Calculated properties

NiRh2Se4 [C2/m], (311) surface / r²SCAN+rVV10 / vacuum work function: 5.2 eV
monoclinic aluminum titanium oxide AlTi2O5 [C2/m] / HSE06 / formation energy from the elements: -3.1 eV/atom
tetragonal Nd-Cd compound NdCd12 [I4/mmm], (001)-oriented surface / r2SCAN / surface energy σ: 0.8 J m-2
tetragonal magnesium hafnium nitride MgHfN2 [I4_1/amd] / HSE06 / calculated lowest direct bandgap: 1.79 eV / density: 8.59 g/cm^3 / energy relative to competing phases: -148 meV/atom
tetragonal Al2GeTe [I-42d] / r²SCAN's bands fitted to HSE06's (with spin-orbit coupling) / energy gap Eg of the band structure used, at the HSE06+SOC level: 1.48 eV
AgCdGaTe3 [Cc], temperature: 300, bands: hse06, carriers: electrons, doping: 19 / AMSET (r²SCAN's bands fitted to HSE06's, with spin-orbit coupling) / AMSET electron drift mobility at room temperature: 979 cm² V⁻¹ s⁻¹ / second-best-axis μn at room temperature computed with AMSET: 996 cm² V⁻¹ s⁻¹ / fraction of electron scattering due to polar phonons in the pure crystal at room temperature: 96 % / electron POP scattering rate at room temperature (undoped crystal): 17.1 per ps / electron mobility at n = 10¹⁹ cm⁻³ and 300 K (AMSET): 702 cm² V⁻¹ s⁻¹ / electrical conductivity at an electron concentration of 10¹⁹ cm⁻³ and 300 K (AMSET): 1124 S/cm
monoclinic niobium selenide Nb2Se [C2/m] / r2SCAN / formation energy from the elements: -0.6 eV/atom
monoclinic Ge2TeSe2 [Cc] / DD-RSH-CAM with spin-orbit coupling / calculated electronic band gap: 1.9 eV